First-principles data

LAK on r2SCAN geometries gives an O atom (neighbours Ga at 2.01 Å (which has 5 O), Zn at 2.07 Å (5 O), In at 2.16 Å (4 O), In at 2.35 Å (6 O); 2.1 Å from the defect) at an O vacancy (charge +1; the missing O was bonded to 2 In and 1 Ga; nearest metals In at 1.9 Å, In at 2.0 Å, Ga at 2.1 Å, Ga at 2.9 Å and In at 3.5 Å) in low-density amorphous InGaZnO4 (5.24 g/cm³) (remark: a learned potential made the glass; this form is never the stable one in HSE06) a net s spin on the atom (in its PAW sphere) of 0.010 electrons and a net p spin on the atom (in its PAW sphere) of 0.086 electrons.